Calculated properties

(001) surface of SnF₄, reaction Sn* + 4 F* + CH3SH(g) → Sn vacancy + SnF3(SCH3)(g) + HF(g) at a top Sn atom (originally bonded to 6 F), 1.65 nm² cell by ωB97M-V//r²SCAN+rVV10 (remark: r2SCAN+rVV10 missed its lab check on which materials etch) -> overall ΔE per removed atom 3.94 eV